{"formula": "cubic Ag7Ir", "sg": "Fm-3m, #225", "xc": "SevenNet-l3i5 (machine-learned potential)", "polycrystalline longitudinal sound velocity [km s⁻¹]": 3.721, "S-wave velocity of the polycrystalline material [km s⁻¹]": 1.664, "Debye temperature from elastic wave velocities [K]": 214.5}
{"formula": "Os3O6Br5Cl", "sg": "Fmm2", "xc": "rev-vdW-DF2", "mean atomic volume [Å3/atom]": 21}